Simulation summary

- indium oxide iodide in Pmmn: HSE06+D3 computed band gap 2.21 eV
- BaAg2P4 in Fddd: r²SCAN+rVV10 computed band gap 0.15 eV
- SiH in Pnma: DFT-r2SCAN computed band gap 1.74 eV
- Li4TiSiO6 in Cm: DFT-HSE06 computed band gap 5.90 eV
- NbOBrCl in C2: DFT-HSE06 computed band gap 1.79 eV
- NbOI3 in C2: DFT-HSE06 computed band gap 1.41 eV
- Na2PdBr4 in C2/m: DD-r²SCANH with spin-orbit coupling computed band gap 3.41 eV
- LiHF2 in Pnnm: DFT-HSE06 computed band gap 11.06 eV